crystal, space group, system, functional, remark, "adsorption energy per F atom (against ½ F2, negative if bound, without zero-point energy) [eV]"
Cu-Al compound CuAl2, #140, "free-standing 0.99 nm thick (110) film, 9-layer slab, Al-terminated on both sides, outermost Al–Al interlayer spacing 1.35 Å before relaxation, ordered F adlayer on the top surface at 4.9 atoms/nm²", PBEsol on rescaled r²SCAN geometries, not checked against measurements, -4.57